Pnma YF3(010) on P42/mnm GeO2(110)
functional: r2SCAN+rVV10
interface separation energy: 0.790 J m⁻²
shortest interatomic distance across the interface: 1.83 angstrom
interface dipole barrier: -1.08 eV